{"formula": "Cd3PCl3", "sg": "#62", "xc": "HSE06", "calculated Eg (direct) [eV]": 2.87, "calculated SOC-corrected band gap [eV]": 2.84, "measured": "Cd3PCl3 (phase not stated): optical gap = 2.7 eV (UV-visible absorption)"}
{"formula": "BiOTeSe2", "sg": "P4/nmm", "xc": "r2SCAN", "bismuth 6s occupation number per atom": 1.9, "EF-referenced center of mass of the occupied Bi 6s partial DOS [eV]": -10.39, "bismuth 6p occupation number per atom": 1.5, "EF-referenced center of mass of the occupied Bi 6p partial DOS [eV]": -4.81, "oxygen 2p occupation number per atom": 5.0, "EF-referenced center of mass of the occupied O 2p partial DOS [eV]": -4.31}
{"formula": "CsCeTa2O7", "sg": "#123", "xc": "r2SCAN+U", "Ce spin moment magnitude (with SOC) [μB]": 0.95}
{"formula": "La3Ni2Ag2Si4", "sg": "#71", "xc": "r2SCAN", "partial DOS of La 5d states at EF per eV and La atom": 1.05, "partial DOS of La 4f states at EF per eV and La atom": 0.079, "partial DOS of Ni 3d states at EF per eV and Ni atom": 0.72, "partial DOS of Ag 4d states at EF per eV and Ag atom": 0.075, "partial DOS of Si 3p states at EF per eV and Si atom": 0.41}
{"formula": "LiBiPd2O4", "sg": "#129", "xc": "r2SCAN", "rigidity modulus [GPa]": 31.0, "E-modulus [GPa]": 82.8, "Poisson's ratio ν": 0.34, "calculated density [g/cc]": 7.86, "inverse volume compressibility [GPa]": 81.3, "universal elastic anisotropy index": 0.90}
{"formula": "LaPdSn5", "sg": "#123", "xc": "r2SCAN", "CIELAB lightness L*": 86, "colour parameter a*": 1, "color parameter b*": 3, "chroma (C*ab)": 3}
{"formula": "La2Pd4CuAl3", "sg": "#115", "xc": "r2SCAN", "avg. Bader vol. (La) [Å^3]": 22.0, "avg. Bader vol. (Pd) [Å^3]": 26.3, "avg. Bader vol. (Cu) [Å^3]": 15.4, "avg. Bader vol. (Al) [Å^3]": 9.9}
{"formula": "La5CoIrAu2", "sg": "#36", "xc": "r2SCAN", "partial DOS of La 5d states at EF per eV and La atom": 0.88, "partial DOS of La 4f states at EF per eV and La atom": 0.094, "partial DOS of Co 3d states at EF per eV and Co atom": 0.45, "partial DOS of Ir 5d states at EF per eV and Ir atom": 0.18, "partial DOS of Au 5d states at EF per eV and Au atom": 0.044}
{"formula": "Ca2AuSb", "sg": "#225", "xc": "r2SCAN+rVV10", "atomic volume [Å³ per atom]": 25.8}
{"formula": "Ba2Au3Ga5", "sg": "Ibam", "xc": "r2SCAN", "distance between the nearest gold and gallium atoms [Å]": 2.65, "shortest Ga–Ga bond length [Å]": 2.65, "distance between the nearest barium and gallium atoms [Å]": 3.47}
{"formula": "Co2O3", "sg": "Pbcn", "xc": "r2SCAN+U", "cobalt 3d occupation number per atom": 7.2, "occupied Co 3d band center relative to the valence band maximum [eV]": -2.00, "oxygen 2p occupation number per atom": 4.9, "occupied O 2p band center relative to the valence band maximum [eV]": -3.72}
{"formula": "K3Ac2PuS6", "sg": "C2/m", "xc": "r2SCAN+rVV10", "electron effective mass mn* (density of states) [m₀]": 11, "Nc at 300 K [cm⁻³]": 9.1e+20, "splitting between the lowest CB and the next like-spin CB [eV]": 0.07, "opposite-spin CB edge relative to the overall CB minimum [eV]": 0.70, "hole density-of-states effective mass [m₀]": 17, "Nv at 300 K [cm⁻³]": 1.7e+21}